DFT results

Al6Re (Cmcm), 0.2 at.% excess Re by PBEsol + transition-state theory with r2SCAN vibrations (remark: the same calculation in r2SCAN missed its lab check on diffusion in compounds; a lower path may exist) => Ea of Al net-transport diffusivity (not tracer) at 300 °C, ∥ c 1.41 eV, base-10 logarithm of the net-transport diffusion coefficient of aluminum along [001], as distinct from its tracer value, in cm²/s at 100 °C -21.7, base-10 logarithm of the net-transport diffusion coefficient of aluminum along [001], as distinct from its tracer value, in cm²/s at 300 °C -15.1, base-10 logarithm of the net-transport diffusion coefficient of aluminum along [001], as distinct from its tracer value, in cm²/s at 400 °C -13.2
tetragonal Al3Hf intermetallic (I4/mmm, #139), D0_22 structure, 0.2 at.% excess Hf by r2SCAN + transition-state theory with r2SCAN vibrations (remark: this method missed its lab check on diffusion in compounds; a lower path may exist) => Ea of Al net-transport diffusivity (not tracer) at 300 °C, ∥ c 2.60 eV, base-10 logarithm of the net-transport diffusion coefficient of aluminum along [001], as distinct from its tracer value, in cm²/s at 100 °C -35.9, base-10 logarithm of the net-transport diffusion coefficient of aluminum along [001], as distinct from its tracer value, in cm²/s at 300 °C -23.6, base-10 logarithm of the net-transport diffusion coefficient of aluminum along [001], as distinct from its tracer value, in cm²/s at 400 °C -20.2, frequency factor D0 for net transport of aluminum along c, as distinct from tracer diffusion 0.2 cm²/s, Va of D_Al parallel to the c-axis (net-transport diffusivity, not tracer) 0.41 atomic volumes